With HSE06, we obtain for Ca on Sn's site in rutile SnO2 (P42/mnm) (charge 0, spin 1, about C2v symmetry, nucleus: Sn with 6 O at 2.00 to 2.09 Å, 3.67 Å from the atom with the most spin, mean of 4 alike) (remark: the isotropic part lacks core polarization) a Fermi contact term of the ¹¹⁹Sn hyperfine interaction of 7.73 MHz and a ¹¹⁹Sn dipolar hyperfine coupling T (A∥ = a_iso + 2T) of -0.53 MHz.